Compound & Case & Method & Remark & E$_B$(Cu 2p3/2) (E$_F$ = 0, calibrated to one experimental line) [eV] & Cu 2p3/2 BE shift from the substrate signal [eV] \\
\hline
adsorbate-free Cu (111) facet & surface Cu atom (bonded to 9 Cu, and to B of the adsorbate; level with the adsorbate-free surface's top heavy atom; one of 3 alike) beside reacted BI3 (split into BI (on Cu) and 2 × I (on Cu)), at a coverage of 1.14/nm² & RPBE ΔSCF on r2SCAN+rVV10 geometries & its lab check passed, but had no case like this; other products may be lower & 933.04 & 0.23 \\